Calculated properties

compound, symmetry, system, theory, result, experimental value
SmTlSe2, #166, electron transport, HSE06 hybrid DFT, "S (300 K, doping 1e+18 cm⁻³) -610 μV K⁻¹; S (300 K, doping 1e+19 cm⁻³) -412 μV K⁻¹; S (300 K, doping 1e+20 cm⁻³) -222 μV K⁻¹; S (300 K, doping 1e+21 cm⁻³) -69 μV K⁻¹", -
Hf3CeO8, #1, -, r2SCAN meta-GGA, Frohlich mass (hole) 2.9 m₀, -
CaSnO3, Cmcm, at 300 K, r2SCAN meta-GGA, lattice heat conductivity 13 W/(m K); κ_lat without phonon-isotope scattering 13 W/(m K); phonon thermal conductivity for a grain size of 100 nm 8.9 W/(m K); lattice contribution to the thermal diffusivity 4.8 mm²/s; heat capacity at constant volume (Cv) 2.67 MJ/(m³ K); heat-capacity-weighted phonon–phonon linewidth in per cent of frequency 1.5, "CaSnO3 (Pnma): thermal conductivity = 0.0333 W/(cm K) (ceramic, 338.6 K, sample density 5.08 g/cm3, water absorption 0.57%, longitudinal heat flow)"
MnSnTeO6, P321, -, HSE06 hybrid DFT, ε∞ 3.82; refractive index 1.95; linear birefringence 0.077; electronic zero-frequency reflectivity R(0) 0.104; electronic part of the polarisability (αel) 12.5 Å³ per formula unit, -
PtNiO4, #65, at 300 K, r2SCAN+U, a-axis lattice thermal conductivity of a single 100 nm grain 16 W/(m K); grain-interior phonon thermal conductivity parallel to b at 100 nm grain size 8.1 W/(m K); lattice contribution to the thermal conductivity along c within one grain of size 100 nm 50 W/(m K), -
CrInSr3O6, #167, at 300 K, r2SCAN+U, median mean free path (MFP) of heat-conducting phonons 32 nm; median vg (heat carriers) 3.1 km/s; median τph (heat carriers) 8.8 ps, -
CaRu3O12, R3c, -, r2SCAN meta-GGA, total magnetic moment per atom 0.12 μB/atom, -
BiBaSbO6, #163, at 300 K, r2SCAN meta-GGA, cubic-to-harmonic force ratio in percent at classical thermal displacements 14; percent of heat-carrying phonon scattering due to four-phonon processes 6; coherences' conductivity κC as a percentage of total lattice thermal conductivity 4, -
TiAg2CaF8, #10, -, HSE06 hybrid DFT, ε∞ 2.45; refractive index 1.57; linear birefringence 0.079; electronic zero-frequency reflectivity R(0) 0.049; electronic part of the polarisability (αel) 14.1 Å³ per formula unit, -
ZrLi2N2, #164, at 300 K, r2SCAN meta-GGA, median mean free path (MFP) of heat-conducting phonons 33 nm; median vg (heat carriers) 4.6 km/s; median τph (heat carriers) 6.4 ps, -
marinite Li2FeS2O8, -, -, r2SCAN+U, one-dimensional rms displacement of Li atoms at 0 K 0.086 Å; one-dimensional rms displacement of Fe atoms at 0 K 0.045 Å; one-dimensional rms displacement of S atoms at 0 K 0.042 Å; one-dimensional rms displacement of O atoms at 0 K 0.062 Å, -
PdSe6Br2, #2, at 600 K, r2SCAN+rVV10, v_median of heat carriers along the axis of smallest κ 0.84 km/s; median heat-carrier lifetime in the least thermally conductive direction 3.2 ps, -
ordered Bi2Te1.5Se1.5, #160, -, HSE06 + spin-orbit coupling, ni at 300 K 4.9e+17 cm^-3; ni at 600 K 6.7e+18 cm^-3; ni at 900 K 2.1e+19 cm^-3, -
HgAg2SiTeSe3, #8, electron transport, HSE06 + spin-orbit coupling, maximum PF/τ at 300 K with a Seebeck coefficient of at least 100 μV/K in magnitude 1.4 ×10¹⁰ W/(m K² s); maximum PF/τ at 600 K with a Seebeck coefficient of at least 100 μV/K in magnitude 4.0 ×10¹⁰ W/(m K² s); maximum PF/τ at 900 K with a Seebeck coefficient of at least 100 μV/K in magnitude 22 ×10¹⁰ W/(m K² s), -
InMo3Se3, P63/m, holes, HSE06 + spin-orbit coupling, "S (900 K, doping 1e+18 cm⁻³) -1 μV K⁻¹; S (900 K, doping 1e+19 cm⁻³) -1 μV K⁻¹; S (900 K, doping 1e+20 cm⁻³) -3 μV K⁻¹", -
Bi2GeSe4, R3m, electrons, HSE06 + spin-orbit coupling, max. power factor/τ (T = 300 K) 8.8 ×10¹⁰ W/(m K² s); max. power factor/τ (T = 600 K) 22 ×10¹⁰ W/(m K² s); max. power factor/τ (T = 900 K) 35 ×10¹⁰ W/(m K² s), -